[r2SCAN meta-GGA] ReMo2Mn (F-43m) (remark: not the ground state; doubtful): cell volume per atom = 15 Å³ per atom
[mBJ] Cu2GeSSe2 (Cmc2_1, No. 36), +2.4% biaxial strain in (010), no Poisson relaxation: theoretical lowest direct bandgap = 0.323 eV
[MACE-MPA-0 (machine-learned potential)] LaAgZn2 (R3m) (remark: without LO-TO splitting): top zone-centre optical mode = 148 1/cm
[r2SCAN meta-GGA] CdIn4P4Se (R3m) (remark: doubtful): average electronic part of the relative permittivity = 9.213, directionally averaged long-wavelength refractive index = 3.035
[r2SCAN meta-GGA] Zn4Si (I-42m), on the lattice of Au4Si: softest optical mode frequency at q = 0 (negative if unstable) = -47.09 1/cm
[HSE06 hybrid DFT] Ag2S3SeSiSr (P1, No. 1), same cell size and shape as BaAg2SiS3Se (remark: doubtful; without LO-TO splitting): top zone-centre optical mode = 513 1/cm
[BLYP] Co2FeSn (P4/mmm, No. 123): cell volume per atom = 14 Å³ per atom
[BEEF-vdW] Al3Hf2N4Y (Cm, No. 8): theoretical energy gap = 0.0 eV
[r2SCAN meta-GGA] SnSi7 (Cmm2): theoretical energy gap = 0.3 eV
[DFT (PBEsol)] Ca4PbSnTe6 (C2/m, No. 12): bulk modulus = 42 GPa
[r²SCAN+D3(BJ)] BaS2 (I4/mmm): hole effective mass (harmonic mean over directions) = 0.984 m0
[DFT (PBEsol)] MnRh (Pmma, No. 51) (remark: not the ground state; doubtful): softest optical mode frequency at q = 0 (negative if unstable) = 130.7 1/cm
[GFN1-xTB (tight binding)] C (R-3m, No. 166), +2.4% uniaxial strain parallel to [0001] (remark: doubtful: the k-mesh, or the interpolation on it, may be too coarse; without LO-TO splitting): top zone-centre optical mode = 1514 1/cm; vs measured: unstrained C (diamond, Fd-3m): highest zone-centre phonon = 1332 cm⁻¹ (single crystal, T2g, Raman)
[r2SCAN meta-GGA] AlBP2 (R3m, No. 160), strained +3.6% in shear between [1-100] and [0001]: mean nearest-neighbour (NN) spacing = 2.080 Å, shortest B nearest-neighbour distance = 1.972 Å, maximum first-shell bond length around boron = 2.143 Å
[PBEsol on HSE06 bands + spin-orbit coupling] InGaN2 (R3m): directionally averaged electron mobility at 300 K = 3061 cm² V⁻¹ s⁻¹, μe in the basal plane at 300 K = 3014 cm² V⁻¹ s⁻¹, mobility of electrons parallel to the c axis at T = 300 K = 3154 cm² V⁻¹ s⁻¹, μp at 300 K (isotropic average) = 91.78 cm² V⁻¹ s⁻¹, hole mobility in the ab plane at 300 K = 119.8 cm² V⁻¹ s⁻¹, c-axis μp at 300 K = 35.83 cm² V⁻¹ s⁻¹
[MACE-MPA-0 (machine-learned potential)] CdPb2SnTe4 (R-3m, No. 166): cell volume per atom = 33 Å³ per atom
[BEEF-vdW] P2Se (P2_1/m, No. 11) (remark: doubtful: the gap is so narrow that the bands may be inverted): hole effective mass (harmonic mean over directions) = 0.334 m0
[HSE06 hybrid DFT] Hf2CuNi3Al2 (P-4m2): mean density of states in a window of roughly ±0.2 eV centred on EF = 0.441 states/eV per atom
[RPA@r²SCAN] As5P3 (P3m1, No. 156): alloy formation energy referenced to the P-3m1 phases of phosphorus and arsenic = 30.92 meV per atom
[DFT (PBEsol)] MgPd2ScY (I-4m2, No. 119): softest optical mode frequency at q = 0 (negative if unstable) = 79.66 1/cm
[HSE06 hybrid DFT] AlCaCu (P4/nmm, No. 129): softest optical mode frequency at q = 0 (negative if unstable) = 114.0 1/cm
[MACE-MPA-0 (machine-learned potential)] AuPdSn (Imm2): Hill-averaged shear modulus GH = 18.10 GPa, Hill-averaged Young's modulus = 49.82 GPa, highest zone-center phonon frequency of the computed cell = 162.0 1/cm, ν_VRH = 0.377, longitudinal sound velocity vl (polycrystalline) = 2.850 km/s, shear sound speed (polycrystalline) = 1.268 km/s
[HSE06 hybrid DFT] Al4AsSb3 (P-4m2), -2% uniaxial strain along [100]: theoretical lowest direct bandgap = 1.438 eV
[r2SCAN meta-GGA] Al2Nb2Ru5Ti (P4/mmm, No. 123): cell volume per atom = 15 Å³ per atom
[PBE0-1/3] CdHg2S6Zn3 (Pmm2, No. 25): theoretical lowest direct bandgap = 3.135 eV
[DFT (PBEsol)] AgGa3Sc2 (Pmm2, No. 25): softest optical mode frequency at q = 0 (negative if unstable) = 79.42 1/cm
[SCAN] PdV (P4/nmm, No. 129) (remark: doubtful: it includes the strain energy of another functional's geometry): formation energy = -0.2 eV atom⁻¹
[DFT (PBEsol)] Mg3Si2Sr (Pn-3m, No. 224): Hill-averaged shear modulus GH = 17.61 GPa, Hill-averaged Young's modulus = 46.56 GPa, highest zone-center phonon frequency of the computed cell = 314.9 1/cm, Mg2Si–Sr2Si mixing energy (Fm-3m endmembers as reference) = 158.7 meV per atom, ν_VRH = 0.322, longitudinal sound velocity vl (polycrystalline) = 5.334 km/s
[MACE-MPA-0 (machine-learned potential)] CuInMgTe3 (Cm, No. 8): Hill-averaged shear modulus GH = 15.77 GPa, Hill-averaged Young's modulus = 42.05 GPa, ν_VRH = 0.333, longitudinal sound velocity vl (polycrystalline) = 3.550 km/s, shear sound speed (polycrystalline) = 1.776 km/s, Debye temperature derived from elastic moduli = 186.1 K
[DFT (PBEsol)] NiV (P2_1/m, No. 11), [010] axis strained by +1.6%, remaining dimensions unchanged: softest optical mode frequency at q = 0 (negative if unstable) = 125.8 1/cm
[PET-OMAD-S (machine-learned potential)] Nb3Mo5 (Im-3m) (remark: without LO-TO splitting): top zone-centre optical mode = 254 1/cm
[r2SCAN meta-GGA] ordered Si2.5Ge0.5P4 (Cc, No. 9): mean nearest-neighbour (NN) distance of silicon for a coordination number of 4 = 2.251 Å, mean nearest-neighbour (NN) distance of germanium for a coordination number of 4 = 2.325 Å